Crystal & Space group & System & Theory & Remark & CBM effective mass [mₑ] \\
\hline
ordered MoS0.5Te1.5 & #156 & - & rev-vdW-DF2 & doubtful: the gap is so narrow that the bands may be inverted & 0.83 \\
YScAl2N4 & #25 & -3% biaxial strain parallel to (001), zero out-of-plane strain & DFT-PBE & doubtful & 0.33 \\
SnSiO4 & P-3m1 & - & DFT-PBE & - & 0.43 \\
Na3SbO4 & P-43n & +2% biaxial strain in the (111) plane, other dimensions held & PW91 & - & 0.44 \\
ZrSn2S5Se & #156 & - & DFT-PBE & - & 0.61 \\
AuScO2 & #194 & (0001)-plane biaxial strain: +3% & DFT-PBEsol & doubtful & 0.57 \\
Ba2ZrPbO6 & #123 & (001)-plane biaxial strain: +1.2% & rSCAN & - & 0.22 \\
SrAl2HfO6 & #155 & - & optB88-vdW & - & 0.68 \\
SnHfSi2O8 & #44 & - & DFT-r2SCAN & - & 0.36 \\
MgHgSeTe & Pmm2 & on the lattice of CdHgSeTe & DFT-PBE & doubtful: the gap is so narrow that the bands may be inverted & 0.05 \\
Pb2ZrSnO6 & #123 & - & DFT-PBE & - & 0.30 \\
K2TiAs2 & Ibam & - & rev-vdW-DF2 & - & 1.76 \\